DFT results

At the PET-OMAD-S (machine-learned potential) level, RbAgTe in No. 129 shows a formation energy of -0.57 eV/atom. At the RPA@r2SCAN level, SrRhO6I in P312 shows a formation energy of -1.28 eV/atom. At the r2SCAN+D3(BJ) level, Sr₂AgAuAsPO₈ in No. 38 shows a formation energy of -2.02 eV/atom. At the RPA@r2SCAN level, half-Heusler HfRhAs shows a formation energy of -1.01 eV/atom.